Computed values

| Crystal | Symmetry | System | Method | Remark | log₁₀ solubility of Cl (Cl/host atomic ratio) at 100 °C | log₁₀ solubility of Cl (Cl/host atomic ratio) at 400 °C | log₁₀ solubility of Cl (Cl/host atomic ratio) at 800 °C |
|---|---|---|---|---|---|---|---|
| MoP | P-6m2, No. 187 | point defect Cl_{i}, under 1 bar of Cl2, if no compound forms | PBEsol on rescaled r2SCAN geometries | not checked against measurements | -90.3 | -52.5 | -34.9 |
| V | Im-3m | interstitial Cl, under 1 bar each of HCl and H2, if no compound forms | DFT (r2SCAN) | not checked against measurements; run without spin, though r2SCAN would give the crystal moments | -28.4 | -18.0 | -13.1 |